Simulation summary

compound & system & theory & remark & result \\
\hline
H2 adsorbed on the Al/Sc-terminated Al3Sc(111) surface & - & detailed balance with unit sticking on r2SCAN+rVV10//rev-vdW-DF2 & the same calculation in rev-vdW-DF2 missed its lab check on binding energies & log10 of the desorption rate constant in s⁻¹ at 200 °C 11.5; log10 of the desorption rate constant in s⁻¹ at 300 °C 11.9; log10 of the desorption rate constant in s⁻¹ at 400 °C 12.2 \\
single Mo adatom on the Fe(100) surface & - & transition-state theory on r2SCAN+rVV10 with RPBE's prefactor & this method missed its lab check on barriers & single-path hopping rate in the most favourable direction at 25 °C 200000 s⁻¹; single-path hopping rate in the most favourable direction at 100 °C 4.7e+06 s⁻¹; single-path hopping rate in the most favourable direction at 250 °C 1.7e+08 s⁻¹; single-path hopping rate in the most favourable direction at 400 °C 1.3e+09 s⁻¹ \\
InGaZnO4 (amorphous) & O atom (bonded to 3 In and 1 Zn; 2.80 Å from the defect) at an O vacancy (charge +2; the missing O was bonded to 3 In and 1 Ga; nearest metals In at 2.2 Å, Ga at 2.4 Å, In at 2.4 Å, In at 2.6 Å and Ga at 3.4 Å) & LAK on r2SCAN geometries & such values missed their lab check; a learned potential made the glass & ¹⁷O QCC (C_Q) 3.25 MHz \\
Si(111), with one H on each top Si atom & etch step (*Si)SiHCl2 → *SiCl + SiHCl(g) (SiHCl leaving), 1.15 nm² cell & rev-vdW-DF2//r2SCAN+rVV10 & r2SCAN+rVV10 missed its lab check on desorption & ΔE_r (final state: separated products) 2.29 eV \\